Computed values

## FeCo8Se6S2 (I4/mmm)
PET-OMat-S (machine-learned potential) results
remark: doubtful: the cell and its end members may not have kept one structure
enthalpy of mixing ΔH_mix from the Fm-3m end members FeCo₈S₈ and FeCo₈Se₈: 4.719 meV/atom

## Li₂AgSn (F-43m), neutral V_Li defect (next to 4 Ag and 4 Li), 32-atom supercell, referenced to the pure elements
PET-OMat-S (machine-learned potential) results
formation energy: 1.11 eV

## titanium nitride (TiN) (Immm), neutral Oᵢ defect, 32-atom supercell at +1% equibiaxial strain parallel to (110), N-rich growth conditions
DFT-LDA results
remark: doubtful: it includes the strain energy of another functional's geometry
formation energy: 1.40 eV

## α-titanium(III) oxide(0001) surface, film 7.0 angstroms in thickness
DFT-LDA results
remark: doubtful: it includes the strain energy of another functional's geometry
γ_surf: 2.09 J/m^2

## vanadium disulfide (VS₂) (P6₃/mmc)
PBE+D3(BJ) results
lattice parameter a: 3.136 angstrom
lattice parameter c: 11.57 angstrom

## Pb2SnSeTe2 (P-3m1), (10-10) surface, 7.8 Å film
r²SCAN+rVV10 results
E_vac − E_VBM: 4.96 eV

## Co₃Ga (P6₃/mmc)
DFT (PBEsol) results
magnetic moment per atom: 0.95 μB per atom

## ordered ZrSnSe₂.₅S₁.₅, two-dimensional crystal
DFT-LDA results
remark: doubtful
WF: 6.26 eV

## R-niobium pentoxide (C2/m)
SevenNet-0 (machine-learned potential) results
formation energy from the elements: -2.57 eV per atom
measured: Nb2O5 (high-temperature form, P2/m): formation enthalpy -454 kcal/mol, or -2.812 eV/atom (298 K)

## Li2TaNbO6 (R3)
HSE06@PBE results
calculated band gap Eg: 5.44 eV

## HfO2 (P42/nmc), (100) surface, 7.2 Å film
DFT (PBEsol) results
conduction band minimum below the vacuum level: 2.10 eV
measured: HfO2 (phase not stated): electron affinity 2.5 eV

## Sb2Te3 (R-3m), sheet, 2 layers
PET-OMat-S+D3(BJ) (machine-learned potential) results
cleaving energy: 0.39 J/m^2

## ordered In₀.₅Al₀.₅Sb₀.₅As₀.₅ (Pmn2₁)
PW91 results
density of electronic states g(E) within roughly 0.4 eV on either side of the Fermi level: 0.024 states/eV per atom

## CrO3 (Ama2), neutral O vacancy (site 1 of 3), 32-atom cell
DFT-LDA results
M_tot per cell: 2 μ_B
maximum local spin moment: 1.145 μ_B

## MgPbSeTe (R3m)
DFT (PBE) results
C13: 32.15 GPa
C33: 70.45 GPa
C44: 27.11 GPa
polycrystalline Poisson's ratio ν (Hill average): 0.281
longitudinal wave velocity of the polycrystalline aggregate: 3.442 km/s
vt (polycrystal): 1.899 km/s

## MoRu (Pm-3m), (110) surface, 6.6 Å film
DFT (PBE) results
density of electronic states g(E) within roughly 0.2 eV on either side of the Fermi level: 1.563 states/eV per atom
electron spin polarization in an energy window around EF: 11.99 %
maximum local spin moment: 0.211 μ_B